Simulation summary

crystal & system & functional & remark & reaction threshold energy from thermochemistry at 0 K [eV] \\
\hline
ClF(g) + e⁻ → Cl⁻(g) + F(g) & - & CCSD(T)//ωB97X-D3(BJ) & not checked against measurements & -0.99 \\
gas-phase ion-pair formation e⁻ + TiMe2 → TiMe⁺ + CH3⁻ + e⁻ & - & ωB97M-V//ωB97X-D3(BJ) & not checked against measurements & 8.93 \\
dissociative electron attachment to gas-phase InFBr$_{2}$ yielding Br⁻ and InFBr & - & r2SCAN-D4//ωB97X-D3(BJ) & not checked against measurements & -0.22 \\
gas-phase dissociative ionization e⁻ + AlMeCl2 → AlMeCl + Cl⁺ + 2 e⁻ & - & B2GP-PLYP-D3(BJ)//ωB97X-D3(BJ) & not checked against measurements & 17.94 \\
gas-phase dissociative ionization e⁻ + TaCl5(NHMe2) → TaCl4(NHMe2) + Cl⁺ + 2 e⁻ & - & B2GP-PLYP-D3(BJ)//ωB97X-D3(BJ) & not checked against measurements & 16.67 \\
gas-phase dissociative electron attachment e⁻ + Si(O)MeF → SiMeF⁻ + O & - & CCSD(T)//ωB97X-D3(BJ) & not checked against measurements & 5.84 \\
gas-phase dissociative electron attachment e⁻ + AlMeBr2 → AlMeBr⁻ + Br & - & CCSD(T)//ωB97X-D3(BJ) & not checked against measurements & 2.67 \\
the gas-phase dissociative electron attachment e⁻ + Mo(acac)2 → Mo(acac)⁻ + acac & acac: acetylacetonato & ωB97M-V//ωB97X-D3(BJ) & not checked against measurements; a ground state's spin is unsure; spin-contaminated & 4.78 \\
gas-phase dissociative electron attachment e⁻ + SiH2(NCMe) → SiH2⁻ + MeCN & NCMe: acetonitrile & CCSD(T)//ωB97X-D3(BJ) & not checked against measurements & -0.25 \\
the gas-phase ion-pair formation e⁻ + WO2(OMe) → WO(OMe)⁺ + O⁻ + e⁻ & - & ωB97M-V//ωB97X-D3(BJ) & not checked against measurements; a ground state's spin is unsure & 13.41 \\
gas-phase dissociative ionization e⁻ + GeF4(SMe2) → GeF4 + Me2S⁺ + 2 e⁻ & - & r2SCAN-D4//ωB97X-D3(BJ) & not checked against measurements & 8.97 \\
gas-phase dissociative ionization e⁻ + Ti(NEt2) → Ti⁺ + NEt2 + 2 e⁻ & - & PBE0-D3(BJ)//ωB97X-D3(BJ) & not checked against measurements; a ground state's spin is unsure & 9.50 \\
electron-attachment-induced fragmentation of vapor-phase InBr$_{2}$I into InBr$_{2}$⁻ and neutral I & - & CCSD(T)//ωB97X-D3(BJ) & not checked against measurements & -0.80 \\
gas-phase ion-pair formation e⁻ + SnCl4(py) → SnCl3(py)⁺ + Cl⁻ + e⁻ & py: pyridine & PBE0-D3(BJ)//ωB97X-D3(BJ) & not checked against measurements & 6.21 \\
dissociative electron attachment to gas-phase SCl$_{3}$ yielding Cl⁻ and SCl$_{2}$ & - & B2GP-PLYP-D3(BJ)//ωB97X-D3(BJ) & not checked against measurements & -2.81 \\
free-electron attachment to vapor-phase CHF=CF with dissociation into C$_{2}$HF and F⁻ & parent molecule: 1,2-difluorovinyl radical & B2GP-PLYP-D3(BJ)//ωB97X-D3(BJ) & not checked against measurements & -1.09 \\
gas-phase dissociative ionization e⁻ + SiMe(CF3) → Si(CF3) + CH3⁺ + 2 e⁻ & - & r2SCAN-D4//ωB97X-D3(BJ) & not checked against measurements & 13.20 \\
the gas-phase dissociative ionization e⁻ + HfF3(NH3) → HfF2(NH3)⁺ + F + 2 e⁻ & - & PBE0-D3(BJ)//ωB97X-D3(BJ) & not checked against measurements & 12.52 \\
gas-phase ion-pair formation e⁻ + BMe(OH) → BMe⁺ + OH⁻ + e⁻ & - & PBE0-D3(BJ)//ωB97X-D3(BJ) & not checked against measurements & 12.32 \\
the gas-phase dissociative electron attachment e⁻ + LaOBr → LaBr⁻ + O & - & PBE0-D3(BJ)//ωB97X-D3(BJ) & not checked against measurements & 6.54 \\
gas-phase DI channel e⁻ + RuF₂Cl → 2e⁻ + RuF₂⁺ + Cl & - & ωB97M-V//ωB97X-D3(BJ) & not checked against measurements & 12.72 \\
dissociative ionization of gaseous CHI$_{3}$ into CHI$_{2}$ + I⁺ + 2 e⁻ by electron impact & - & ωB97M-V//ωB97X-D3(BJ) & - & 12.17 \\
gas-phase ion-pair formation e⁻ + MoCl5(SMe2) → MoCl4(SMe2)⁺ + Cl⁻ + e⁻ & - & B2GP-PLYP-D3(BJ)//ωB97X-D3(BJ) & not checked against measurements & 6.39 \\
gas-phase ion-pair formation e⁻ + MeOH → OCH3⁺ (rearranged) + H⁻ + e⁻ & parent molecule: methanol & CCSD(T)//ωB97X-D3(BJ) & not checked against measurements & 10.86 \\
electron-attachment-induced fragmentation of vapor-phase CF$_{2}$Br into CF$_{2}$⁻ and neutral Br & - & r2SCAN-D4//ωB97X-D3(BJ) & not checked against measurements & 1.40 \\
gas-phase dissociative ionization e⁻ + SiH2(NHMe2) → SiH2 + HNMe2⁺ + 2 e⁻ & - & ωB97M-V//ωB97X-D3(BJ) & not checked against measurements & 9.57 \\
the gas-phase ion-pair formation e⁻ + AsH(tBu) → AsH⁻ + tBu⁺ + e⁻ & - & r2SCAN-D4//ωB97X-D3(BJ) & not checked against measurements & 7.75 \\
Cl⁻ + MoF$_{4}$⁺ ion-pair channel of gas-phase MoF$_{4}$Cl under electron impact & - & r2SCAN-D4//ωB97X-D3(BJ) & not checked against measurements & 8.63 \\
the gas-phase dissociative electron attachment e⁻ + SiCl2(py) → SiCl(py)⁻ + Cl & py: pyridine & r2SCAN-D4//ωB97X-D3(BJ) & not checked against measurements & 2.94 \\
the gas-phase ion-pair formation e⁻ + Mo(CO)(PH3) → Mo(PH3)⁻ + CO⁺ + e⁻ & - & B2GP-PLYP-D3(BJ)//ωB97X-D3(BJ) & not checked against measurements; a ground state's spin is unsure; the neutral has a lower form & 15.45 \\
the gas-phase dissociative electron attachment e⁻ + BCl(NH3) → B(NH3) + Cl⁻ & - & ωB97M-V//ωB97X-D3(BJ) & not checked against measurements & 1.42 \\
gas-phase dissociative ionization e⁻ + ZrCl(OEt) → ZrCl⁺ + OEt + 2 e⁻ & - & B2GP-PLYP-D3(BJ)//ωB97X-D3(BJ) & not checked against measurements; a ground state's spin is unsure; a structure keeps a stray imaginary mode & 11.86 \\